First-principles data

| compound | theory | remark | result |
|---|---|---|---|
| in-layer S interstitial defect in free-standing ML 2H-WS2 | HSE06 | - | stable charge state at midgap Fermi level 0.00 e; highest stable charge state 1 e; most negative stable charge state 0.00 e |
| S adsorbed on free-standing monolayer 1T-SnS2 | rev-vdW-DF2 | - | stable charge state at midgap Fermi level 0.00 e |
| freestanding 2H-phase MoS2 monolayer with one S atom replaced by N under 4% in-plane biaxial tension | dielectric-dependent range-separated hybrid r²SCAN | - | stable charge state at midgap Fermi level 0.00 e; highest stable charge state 1 e; most negative stable charge state -1 e |
| niobium atom replacing hafnium in a free-standing 1T-HfSe2 monolayer | dielectric-dependent range-separated hybrid r²SCAN | - | stable charge state at midgap Fermi level 0.00 e; highest stable charge state 1 e; most negative stable charge state -2 e |
| double S vacancy on adjacent sites of one atomic plane in an isolated puckered GeS monolayer | r²SCAN+rVV10 | a further charge may be stable | stable charge state at midgap Fermi level 0.00 e |
| P-for-S substitution in suspended single-layer SnS with puckered (phosphorene-like) structure | rev-vdW-DF2 | - | stable charge state at midgap Fermi level -1 e |
| single gallium atom adsorbed on a suspended GaSe monolayer | rev-vdW-DF2 | - | stable charge state at midgap Fermi level 1 e |
| Ni adsorbed on free-standing monolayer 1T-ZrS2 | rev-vdW-DF2 | - | stable charge state at midgap Fermi level 0.00 e |
| Ru on Mo's site in free-standing monolayer 2H-MoSe2 | r²SCAN+rVV10 | - | stable charge state at midgap Fermi level 0.00 e |
| freestanding monolayer h-BN with Mg substituted at the B site | r²SCAN+rVV10 | - | stable charge state at midgap Fermi level -1 e |
| B on Se's site in free-standing monolayer 2H-WSe2 | rev-vdW-DF2 | - | stable charge state at midgap Fermi level -1 e |
| S substituting for P in free-standing puckered monolayer black phosphorus | rev-vdW-DF2 | - | stable charge state at midgap Fermi level 0.00 e |
| osmium atom replacing platinum in a free-standing 1T-PtSe2 monolayer | rev-vdW-DF2 | - | stable charge state at midgap Fermi level 0.00 e |
| titanium atom replacing zirconium in a free-standing 1T-ZrSe2 monolayer | r²SCAN+rVV10 | - | stable charge state at midgap Fermi level 0.00 e |
| single platinum atom adsorbed on a suspended InSe monolayer | rev-vdW-DF2 | - | stable charge state at midgap Fermi level 0.00 e |
| Ti_Mo–H_ad complex in free-standing monolayer 2H-MoTe2 | r²SCAN+rVV10 | - | stable charge state at midgap Fermi level -1 e |
| one Au adatom on unsupported pentagonal single-layer PdSe2 | r²SCAN+rVV10 | - | stable charge state at midgap Fermi level 0.00 e |
| substitutional Nb on the Ti site in freestanding TiS3 monolayer | HSE06 | - | stable charge state at midgap Fermi level 0.00 e; highest stable charge state 1 e; most negative stable charge state 0.00 e |
| platinum atom replacing sulfur in a free-standing 1T-PtS2 monolayer | HSE06 | - | stable charge state at midgap Fermi level 0.00 e; single stable charge state 0.00 e |
| substitutional Sn on the Si site in freestanding WSi2N4 monolayer | HSE06 | - | stable charge state at midgap Fermi level -1 e; highest stable charge state 0.00 e; most negative stable charge state -2 e |
| Cl on S's site in free-standing monolayer 1T-HfS2 | HSE06 | - | stable charge state at midgap Fermi level 1 e; highest stable charge state 1 e; most negative stable charge state 0.00 e |
| substitutional Se on the S site of freestanding single-layer Janus WSSe (2H phase) | dielectric-dependent range-separated hybrid r²SCAN | - | stable charge state at midgap Fermi level 0.00 e; single stable charge state 0.00 e |